DFT results

r2SCAN meta-GGA run on interstitial Ir in amorphous Ga₂O₃, net charge 0, mean of per-cell minimum-energy sites (remark: not checked against measurements; a learned potential made the glass; charge or spin leaves the guest in some cells) finished: solution energy (against bulk Ir) = 2.97 eV, solution energy (against a free Ir atom) = -4.14 eV
r2SCAN meta-GGA run on Nb₂N [P-31m], K at the Nb position (K_Nb), chemical potentials bounded by the elemental phases or spontaneous vacancy formation, competing compounds not considered (remark: not checked against measurements) finished: solution energy (Nb-rich, K from bulk K) = 5.28 eV, solution energy (N-rich, K from bulk K) = 3.70 eV